| crystal | symmetry | functional | states at the Fermi level per eV per atom of its element (La 5d) | states at the Fermi level per eV per atom of its element (La 4f) | states at the Fermi level per eV per atom of its element (Y 4d) |
|---|---|---|---|---|---|
| LaYMg$_{2}$ | P4/mmm | DFT-r2SCAN | 1.38 | 0.11 | 1.23 |